Simulation summary

| crystal | system | method | result |
|---|---|---|---|
| bimolecular gas-phase O-transfer step from Pt(PF3)3 + N2O to PtO(PF3)3 + N2 | - | ωB97M-V//ωB97X-D3(BJ) | Eckart tunneling enhancement factor at 100 °C for the highest TS of the reaction on the triplet surface 1.4; Eckart tunneling enhancement factor at 200 °C for the highest TS of the reaction on the triplet surface 1.2; Eckart tunneling enhancement factor at 300 °C for the highest TS of the reaction on the triplet surface 1.1; Eckart tunneling enhancement factor at 400 °C for the highest TS of the reaction on the triplet surface 1.1 |
| gas-phase abstraction reaction of Cl atoms with SiH(CH3)3 to give SiH(CH2)(CH3)2 and HCl | - | ωB97M-V//ωB97X-D3(BJ) | Eckart transmission coefficient for the highest-energy transition state at 100 °C 1; Eckart transmission coefficient for the highest-energy transition state at 200 °C 1; Eckart transmission coefficient for the highest-energy transition state at 300 °C 1; Eckart transmission coefficient for the highest-energy transition state at 400 °C 1 |
| ligand-exchange pathway from SnH2(CH3)2 + SiH4 to SnH3(CH3) + SiH3CH3 in the gas phase | - | ωB97M-V//ωB97X-D3(BJ) | Eckart transmission coefficient for the highest-energy transition state at 100 °C 1.2; Eckart transmission coefficient for the highest-energy transition state at 200 °C 1.1; Eckart transmission coefficient for the highest-energy transition state at 300 °C 1.1; Eckart transmission coefficient for the highest-energy transition state at 400 °C 1 |
| ligand-exchange pathway from TaCl5 + Ga(CH3)3 to Ta(CH3)Cl4 + Ga(CH3)2Cl in the gas phase | - | ωB97M-V//ωB97X-D3(BJ) | Eckart transmission coefficient for the highest-energy transition state at 100 °C 1; Eckart transmission coefficient for the highest-energy transition state at 200 °C 1; Eckart transmission coefficient for the highest-energy transition state at 300 °C 1; Eckart transmission coefficient for the highest-energy transition state at 400 °C 1 |
| the gas-phase ligand exchange SiF4 + SiCl(CH3)3 → SiClF3 + SiF(CH3)3 | - | ωB97M-V//ωB97X-D3(BJ) | Eckart transmission coefficient for the highest-energy transition state at 100 °C 1; Eckart transmission coefficient for the highest-energy transition state at 200 °C 1; Eckart transmission coefficient for the highest-energy transition state at 300 °C 1; Eckart transmission coefficient for the highest-energy transition state at 400 °C 1 |
| the gas-phase abstraction Ti(N(CH3)2)2Cl2 + O → Ti(CH3NCH2)(N(CH3)2)Cl2 + OH | - | ωB97M-V//ωB97X-D3(BJ) | Eckart transmission coefficient for the highest-energy transition state at 100 °C 1; Eckart transmission coefficient for the highest-energy transition state at 200 °C 1; Eckart transmission coefficient for the highest-energy transition state at 300 °C 1; Eckart transmission coefficient for the highest-energy transition state at 400 °C 1 |
| protolytic ligand exchange Al(CH3CH(CH3)O)(CH3)2 + PH3 → Al(CH3)2(PH2) + CH3CH(CH3)OH in the gas phase | - | ωB97M-V//ωB97X-D3(BJ) | Eckart transmission coefficient for the highest-energy transition state at 100 °C 1; Eckart transmission coefficient for the highest-energy transition state at 200 °C 1; Eckart transmission coefficient for the highest-energy transition state at 300 °C 1; Eckart transmission coefficient for the highest-energy transition state at 400 °C 1 |
| gas-phase oxidative addition Rh(EtCp)(CO) + CH3OH → RhH(CH3O)(EtCp)(CO) | - | ωB97M-V//ωB97X-D3(BJ) | Eckart transmission coefficient for the highest-energy transition state at 100 °C 2.1; Eckart transmission coefficient for the highest-energy transition state at 200 °C 1.6; Eckart transmission coefficient for the highest-energy transition state at 300 °C 1.4; Eckart transmission coefficient for the highest-energy transition state at 400 °C 1.3 |
| gas-phase conversion of SiH3N(CH3)2 to SiH3SiCl3 via silylation by Si2Cl6 with release of SiCl3N(CH3)2 | - | ωB97M-V//ωB97X-D3(BJ) | Eckart transmission coefficient for the highest-energy transition state at 100 °C 1; Eckart transmission coefficient for the highest-energy transition state at 200 °C 1; Eckart transmission coefficient for the highest-energy transition state at 300 °C 1; Eckart transmission coefficient for the highest-energy transition state at 400 °C 1 |
| silylation Pt(CH3)2(cod) + Si2Cl6 = Pt(SiCl3)(CH3)(cod) + SiCl3CH3, gas phase | cod: 1,5-cyclooctadiene | ωB97M-V//ωB97X-D3(BJ) | Eckart transmission coefficient for the highest-energy transition state at 100 °C 1; Eckart transmission coefficient for the highest-energy transition state at 200 °C 1; Eckart transmission coefficient for the highest-energy transition state at 300 °C 1; Eckart transmission coefficient for the highest-energy transition state at 400 °C 1 |
| gas-phase oxidative-addition pathway from PtCl2(CO)2 + HF to PtHCl2F(CO)2 | - | ωB97M-V//ωB97X-D3(BJ) | Eckart transmission coefficient for the highest-energy transition state at 100 °C 3.8; Eckart transmission coefficient for the highest-energy transition state at 200 °C 2.1; Eckart transmission coefficient for the highest-energy transition state at 300 °C 1.6; Eckart transmission coefficient for the highest-energy transition state at 400 °C 1.4 |
| the gas-phase protolysis TiFI3 + HF → TiF2I2 + HI | - | ωB97M-V//ωB97X-D3(BJ) | Eckart transmission coefficient for the highest-energy transition state at 100 °C 1.5; Eckart transmission coefficient for the highest-energy transition state at 200 °C 1.3; Eckart transmission coefficient for the highest-energy transition state at 300 °C 1.2; Eckart transmission coefficient for the highest-energy transition state at 400 °C 1.1 |